Calculated properties

MgTi₂N (C2/m) / PET-OMat-S (machine-learned potential) (remark: doubtful) / softest optical mode frequency at q = 0 (negative if unstable) 130.2 1/cm
YCu₂Al₃ (P6/mmm) / PET-OMat-S (machine-learned potential) / softest optical mode frequency at q = 0 (negative if unstable) 124.0 1/cm